Computed values

Compound; Space group; Case; Theory; Remark; Result
Sn3Ge5; Amm2; neutral Cu interstitial, 32-atom cell; DFT (PBEsol); -; density of electronic states g(E) within roughly 0.4 eV on either side of the Fermi level 0.170 states/eV per atom
Ge1 Ni2 Pt2 Si3; Pm; palladium at the platinum position (Pd_Pt) (site 1 of 2), 25% Pd doping; DFT (PBEsol); -; density of electronic states g(E) within roughly 0.4 eV on either side of the Fermi level 0.262 states/eV per atom
Nb1 S2 Sn1; P6_3/mmc; nitrogen at the sulfur position (N_S), 1 of 16 replaced; DFT (r2SCAN); doubtful; density of electronic states g(E) within roughly 0.4 eV on either side of the Fermi level 0.358 states/eV per atom
Cu1 Ni1 O4; Imma; -; DFT (PBEsol); doubtful; "density of electronic states g(E) within roughly 0.4 eV on either side of the Fermi level 0.499 states/eV per atom; spin polarization near the Fermi level 26.86 %"
C2 Nb3; P4/mbm; -; optB88-vdW; -; density of electronic states g(E) within roughly 0.4 eV on either side of the Fermi level 0.458 states/eV per atom
Ni5 Pt3 Si8; Cm; -; optB88-vdW; -; density of electronic states g(E) within roughly 0.4 eV on either side of the Fermi level 0.312 states/eV per atom
Au1 Zn1; R-3m; -; DFT (PBEsol); -; density of electronic states g(E) within roughly 0.4 eV on either side of the Fermi level 0.296 states/eV per atom
rock-salt titanium(III) nitride; -; neutral oxygen at an interstitial site (O_i), 32-atom simulation cell; DFT (PBEsol); -; density of electronic states g(E) within roughly 0.4 eV on either side of the Fermi level 0.412 states/eV per atom